Computed values

According to r2SCAN+rVV10, the (001) face of La<sub>4</sub>IrSe<sub>2</sub>S (space group No. 10) (top layer 2 Se, then La) has a work function of 5.8 eV.
According to r2SCAN+rVV10, the (010) face of Y<sub>2</sub>Se<sub>2</sub>S (space group No. 71) (top layer Y<sub>2</sub>Se<sub>2</sub>S, then Y<sub>2</sub>Se<sub>2</sub>S) has a surface energy σ of 0.6 J/m^2.
At the r2SCAN+rVV10 with HSE06 band edges level, Ba on Rb's site in Rb2AgNbS4 (space group Fddd) (remark: further charges may be stable) shows a ZPL (h⁺ capture at q = 0) of 2.29 eV, a relaxation energy for hole capture in charge state 0 of 0.32 eV, a mean phonon energy E<sub>ph</sub> for capture of a hole by the 0 charge state of 34 meV, a Huang–Rhys factor S (lower bound, hole capture, q = 0) of 9.4, a classical activation barrier to radiationless hole capture at a centre of charge 0 of 3.01 eV and an emission peak energy for radiative hole capture in charge state 0 of 1.97 eV.
At the r2SCAN+rVV10 with HSE06 band edges level, Ge4Te3Se (space group R3m) shows a p-type doping limit above the VBM of -0.31 eV and an n-type pinning energy below the conduction band minimum of 0.71 eV.
At the PBE0 level, a N self-interstitial complexed with Al-site Ge (N<sub>i</sub>–Ge<sub>Al</sub>) in aluminium nitride (remark: the host may rearrange around Ge_Al–N_i(-4); Ge_Al–N_i(-4) may not be converged) shows a transition level (2-/4-) above E<sub>v</sub> of 5.78 eV.
According to r2SCAN+rVV10 with HSE06 band edges, Se-site N (NSe) in YPSe<sub>3</sub>S (space group No. 2) (2i Wyckoff site with reduced coordinates (0.12, 0.53, 0.77)) has a PL band width W(300 K) for electron capture by the 0 state of 0.40 eV.
According to r2SCAN meta-GGA, the random-alloy phase of Ga<sub>x</sub>B<sub>1−x</sub>N (x = 0.867) (space group No. 186) has an E<sub>f</sub> of -0.6 eV per atom.
At the r2SCAN with HSE06 band edges level, O-site Cl (ClO) in silver aluminium oxide (space group No. 194) (remark: further charges may be stable) shows a donor level (1+/0) above E<sub>v</sub> of 2.77 eV and a donor level (1+/0) below E<sub>c</sub> of 0.07 eV.
At the r2SCAN meta-GGA level, Hf-site Mg complexed with Zr-site Al (MgHf–AlZr) in hafnium zirconate (space group No. 7) (ordered alloy structure) (remark: the host may rearrange around Al_Zr–Mg_Hf(-1); Al_Zr–Mg_Hf can rearrange into a lower defect) shows an E<sub>b</sub> (> 0 is attractive) for Al<sub>Zr</sub><sup>0</sup> + Mg<sub>Hf</sub><sup>1-</sup> -> (Al<sub>Zr</sub>–Mg<sub>Hf</sub>)<sup>1-</sup> of 0.57 eV.
At the r2SCAN meta-GGA level, the (11-20) face of Ag<sub>6</sub>SiF<sub>12</sub> (space group No. 148) (top layer AgF, then Ag) shows an average surface stress (f<sub>xx</sub> + f<sub>yy</sub>)/2 (positive in tension) of 0.0 N/m.
According to HSE06 hybrid DFT, Tl-site Pb (PbTl) in thallous formate (space group No. 52) has a donor level (1+/0) above E<sub>v</sub> of 3.56 eV, a donor level (1+/0) below E<sub>c</sub> of 0.85 eV, an acceptor level (0/1-) above E<sub>v</sub> of 3.66 eV and an acceptor level (0/1-) below E<sub>c</sub> of 0.75 eV.
According to r2SCAN meta-GGA, the (100) surface of full-Heusler Fe2NbAl (space group Fm-3m) (ending in half a plane of Fe over NbAl) has a work function of 4.0 eV.
According to r2SCAN with HSE06 band edges, a Na monovacancy (VNa) in NaBS<sub>2</sub>O<sub>8</sub> (space group No. 13) (at the defect's most favorable μ limit) (remark: further charges may be stable) has an E<sub>f</sub>(q = 0, E<sub>F</sub> = E<sub>VBM</sub>) of 1.06 eV and an E<sub>f</sub>(q = -1, E<sub>F</sub> = E<sub>VBM</sub>) of 3.27 eV.
At the PBE0 level, a N monovacancy complexed with N-site S (VN–SN) in c-boron nitride (remark: S_N–v_N(0) can rearrange into a lower defect; S_N–v_N(-2) can rearrange into a lower defect; S_N–v_N(-2) has rearranged away from the named sites; S_N–v_N can rearrange into a lower defect) shows a transition level (0/2-) above E<sub>v</sub> of 5.44 eV.
At the r2SCAN with HSE06 band edges level, a Si monovacancy (VSi) in wollastonite (monocalcium silicate) (space group No. 2) (Wyckoff position 2i (0.23, 0.55, 0.32), at the chemical potential limit that most favours the defect) (remark: further charges may be stable) shows an E<sub>f</sub>(q = +2, E<sub>F</sub> = E<sub>VBM</sub>) of 3.62 eV, an E<sub>f</sub>(q = +1, E<sub>F</sub> = E<sub>VBM</sub>) of 4.52 eV, an E<sub>f</sub>(q = 0, E<sub>F</sub> = E<sub>VBM</sub>) of 6.05 eV, an E<sub>f</sub>(q = -1, E<sub>F</sub> = E<sub>VBM</sub>) of 8.21 eV, an E<sub>f</sub>(q = -2, E<sub>F</sub> = E<sub>VBM</sub>) of 11.67 eV and an E<sub>f</sub>(q = -3, E<sub>F</sub> = E<sub>VBM</sub>) of 16.30 eV.
At the HSE06 hybrid DFT level, migration of the B interstitial in orthorhombic yttrium(III) fluoride (space group No. 62) (q = +3) shows an E<sub>mig</sub> along [0 1 0] of 1.32 eV.